Simulation summary

Compound  Symmetry  Case  Theory  Remark  Result
Ba1 Bi1 In3  I4mm  -  r²SCAN  -  mean atomic volume 33 Å3/atom
Au1 Sb1 Sn4  C2/c  (001) surface, 5.9 Å film  HSE06  -  density of states within about 0.2 eV of the Fermi energy 0.311 states/eV per atom
La8 Pt2 Ru3  P-1  neutral platinum on the ruthenium site (6-fold site), 26-atom cell, from the pure elements  optB88-vdW  doubtful: it includes the strain energy of another functional's geometry  defect formation energy -1.8 eV
In1 O4 Pd2  I41/a  neutral missing indium atom, 28-atom cell, from the pure elements  PET-OMAD-S (machine-learned potential)  -  defect formation energy 6.8 eV
As1 Ge5  C2/m  -  HSE06  -  computed band gap 0.0 eV
Au1 P1 Sr1  P-6m2  silver substitutional on gold, 25% Ag  PBEsol  -  density of states within about 0.4 eV of the Fermi energy 0.239 states/eV per atom
MgPtO3  R3c  -  PBEsol  -  strong-absorption edge at α = 10 × 10⁴ cm⁻¹ 1.883 eV; optical reflectance for 589 nm light 41.39 %; refractive index at 589 nm 4.219; Im(ñ) at 589 nm 1.248; refractive index at 193 nm 1.231; Im(ñ) at 193 nm 1.090
Mg3 Rh4 V1  P4/mmm  -  r²SCAN  -  computed band gap 0.0 eV
Au2 Ba1 Ga1 Si1  Cmme  -  HSE06  -  density of states within about 0.4 eV of the Fermi energy 0.417 states/eV per atom
Hf2TaRh3Zn6  Cmm2  -  r²SCAN  -  density of states within about 0.4 eV of the Fermi energy 0.486 states/eV per atom; arithmetic mean of the Voigt and Reuss shear moduli 57.94 GPa; polycrystalline Young's modulus (Hill) 152.7 GPa; formation energy referenced to the P4mm phases of TaRhZn2 and HfRhZn2 9.799 meV per atom; Poisson's ratio (Hill) 0.318; longitudinal sound velocity vl (polycrystalline) 4.411 km s⁻¹
Bi2 Pd2 Se1 Te1  P21  -  SCAN  doubtful: it includes the strain energy of another functional's geometry  ΔEf -0.3 eV/atom
Ba1 Pt1 Zn3  I4mm  (100) surface, 4.4 Å film  LDA  doubtful: the cells may differ in a second way, such as a distortion that only some of them made, so their differences needn't come from the stated change  density of states within about 0.2 eV of the Fermi energy 0.508 states/eV per atom
S1 Ti1  P-6m2  nitrogen substitutional on sulfur, 1 in 18  r²SCAN  -  lattice parameter a 3.247 angstrom; lattice parameter c 3.190 angstrom; mean dopant–neighbour distance over the 6 closest atoms 2.298 angstrom; per-atom volume change ΔV/V0 -1.806 %
Ru2 Si2 Sm1  I4/mmm  -  PBEsol  -  mean atomic volume 17 Å3/atom
Au2 Cs1 Rb1 S4  P4/m  -  r²SCAN  -  Debye temperature ΘD from the average sound velocity 172.2 K
LuCuAs2  P4/nmm  Au substituting for Cu, 1 in 8  TM  -  density of states within about 0.4 eV of the Fermi energy 0.244 states/eV per atom
Co1 Mn1  Pm-3m  -  PBEsol  -  mean atomic volume 11 Å3/atom
Hf2 Mg2 Ti1  I4/mmm  (110) surface, 8.5 Å film  r²SCAN  -  γ_surf 1.5 J m⁻²
Au2 Pd1 Ti1  Pmmn  (100) surface, 9.4 Å film  EAM (force field)  -  γ_surf 1.1 J m⁻²
Cs1 F7 H1 I1  P-1  -  GAM  doubtful: it includes the strain energy of another functional's geometry  ΔEf -2.0 eV/atom
O1 S3 Sc2 Sr1  Cmc21  -  PBEsol  -  computed band gap 0.7 eV
Mo2 Nb1 W3  Imma  (110) surface, 8.1 Å film  r²SCAN  -  work function Φ 4.0 eV
Mo1 Nb1 Ti1  P3m1  (11-20) surface, 6.7 Å film  r²SCAN  -  γ_surf 2.4 J m⁻²
Pt1 Te1 Y2  -  (11-20) surface slab, about 10 Å thick (on the ordered crystal's own axes), with Sn for the outermost Pt  LDA  -  density of states within about 0.2 eV of the Fermi energy 0.780 states/eV per atom